C6Cl6 in P21/c, +0.5% biaxial strain in the (100) plane | r2SCAN+D3(BJ)-ATM | CBM effective mass: 0.81 m₀
SbGaO<sub>2</sub>Se in P4mm, tetragonal, +1.5% biaxial strain in the (001) plane, other dimensions held | MS2 | strain energy E<sub>s</sub>: 6.424 meV per atom | average in-plane normal stress (+ tensile, − compressive): 4.006 GPa
Ca5PdAg4 in P4/mmm | DFT (r2SCAN) | a: 3.640 Å | length of lattice vector c: 18.34 Å | crystal density: 5.044 g/cm³ | mean distance to the closest neighbouring atom: 3.148 Å
zirconium(IV) sulfide (ZrS<sub>2</sub>) in R-3m, rhombohedral | r2SCAN+rVV10 (remark: doubtful: it includes the strain energy of another functional's geometry) | enthalpy of formation: -1.9 eV atom⁻¹; vs experiment: ZrS2 (hexagonal, P-3m1): formation enthalpy = -577.4 kJ/mol (298 K)
B<sub>4</sub>As<sub>3</sub>P in P-43m, cubic | hybrid DFT (HSE06) | computed band gap E<sub>g</sub>: 1.9 eV
Ge2CdS2Te in P-3m1 | MACE-MPA-0 (machine-learned potential) | C<sub>44</sub>: 36.99 GPa | polycrystalline Poisson's ratio ν (Hill average): 0.309 | speed of sound (longitudinal, polycrystalline): 4.253 km s⁻¹ | polycrystalline transverse sound velocity: 2.235 km s⁻¹ | Debye characteristic temperature from elastic data: 262.4 K
Na<sub>4</sub>TeO<sub>5</sub> in I4, tetragonal | hybrid DFT (HSE06) | CBM effective mass: 0.48 m₀
Y<sub>4</sub>GeBiSe<sub>2</sub> in Imma, orthorhombic | DFT (r2SCAN) | atomic volume: 26 Å3/atom
stannic oxide (SnO<sub>2</sub>) in C2/m, monoclinic | hybrid DFT (HSE06) | computed band gap E<sub>g</sub>: 3.0 eV; vs experiment: SnO2 (P42/mnm): band gap = 3.5 eV (approximate)
ScCrC<sub>2</sub> in P4/nmm, tetragonal | PBEsol+SOC | computed band gap E<sub>g</sub>: 0.0 eV
SrCaO<sub>2</sub> in P-3m1, trigonal, P-3m1 order with 38% unlike pairs | DFT (PBEsol) | enthalpy of formation: -2.8 eV atom⁻¹
copper(II) hexafluorozirconate (CuZrF<sub>6</sub>) in P-3, trigonal | r2SCAN+D3(BJ) | density of electronic states g(E) within roughly 0.4 eV on either side of the Fermi level: 0.271 states/eV per atom | electron spin polarization in an energy window around E<sub>F</sub>: -100 % | maximum site-projected spin moment: 0.764 μB
Ca<sub>2</sub>Ir<sub>3</sub>As<sub>4</sub> in P4mm, tetragonal, on the lattice of Ca2Co3As4 | DFT-LDA | density of electronic states g(E) within roughly 0.2 eV on either side of the Fermi level: 0.392 states/eV per atom
CoNi<sub>5</sub> in Amm2, orthorhombic | hybrid DFT (HSE06) (remark: doubtful: it includes the strain energy of another functional's geometry) | enthalpy of formation: 0.0 eV atom⁻¹
TaWCo<sub>4</sub>Al<sub>2</sub> in P4/mmm, tetragonal | DFT-LDA | computed band gap E<sub>g</sub>: 0.0 eV
BeCd4Se5 in I-4 | hybrid DFT (HSE06) | atomic volume: 26 Å3/atom